Simulation summary

When a Zr atom (in C2H7NOZr; bonded to O and N, and to 3 O of the surface) of the adsorbed product of the step (O)2Zr(NMe2)2* + H2O → (O)2Zr(NMe2)(OH)* + HNMe2 (earlier: Zr(NMe2)4 binds at O-H and loses NMe2 as HNMe2, then the grafted group loses NMe2 as HNMe2 to another O-H) on hydroxylated monoclinic ZrO2 (-111) facet with 4.5 μ-OH groups per nm² (coverage 0.75 per nm²) is calculated with r2SCAN ΔSCF on r2SCAN+rVV10 geometries (remark: its lab check passed, but had no case like this; the product may have lower forms; less sure for a transition metal in a compound), the binding energy offset of the zirconium 3d5/2 photoemission peak from the substrate's own peak is -0.35 eV, the initial-state component of the Zr 3d5/2 binding energy shift with respect to the substrate line is -0.73 eV and the Zr 3d5/2 final-state shift vs. the substrate line is 0.38 eV. When a Zr atom (in C9H17N2Zr; bonded to 2 N and 5 C, and to N of the surface) of the adsorbed product of the step N-H* + ZrCp(NMe2)3 → N-Zr(C5H5)(NMe2)2* + HNMe2 on β-Si3N4(0001) with 6.0 NH2 and 6.0 NH per nm² (coverage 0.67 per nm²) is calculated with r2SCAN ΔSCF on r2SCAN+rVV10 geometries (remark: not checked against measurements; the product may have lower forms; less sure for a transition metal in a compound), the core-level Zr 3d5/2 binding-energy shift (relative to Zr bonded to 3 N and 5 C in gaseous ZrCp(NMe2)3) is -0.80 eV, the initial-state part of the Zr 3d5/2 shift (relative to Zr bonded to 3 N and 5 C in gaseous ZrCp(NMe2)3) is -0.03 eV and the final-state (screening) part of the Zr 3d5/2 shift (relative to Zr bonded to 3 N and 5 C in gaseous ZrCp(NMe2)3) is -0.77 eV. When a Zr atom (in a molecule with no bond to the surface; bonded to 4 N) of intact adsorbed Zr(NEtMe)4 on amorphous SiO2 with 4.1 OH per nm² (coverage 0.69 per nm²) is calculated with r2SCAN ΔSCF on r2SCAN+rVV10 geometries (remark: not checked against measurements; one small patch, and a learned potential made the glass; the surface is metastable, as it has a lower form; at best metastable, as a reacted form is lower; less sure for a transition metal in a compound), the core-level Zr 3d5/2 binding-energy shift (relative to Zr bonded to 4 N in gaseous Zr(NEtMe)4) is 0.85 eV, the initial-state part of the Zr 3d5/2 shift (relative to Zr bonded to 4 N in gaseous Zr(NEtMe)4) is 1.42 eV and the final-state (screening) part of the Zr 3d5/2 shift (relative to Zr bonded to 4 N in gaseous Zr(NEtMe)4) is -0.57 eV.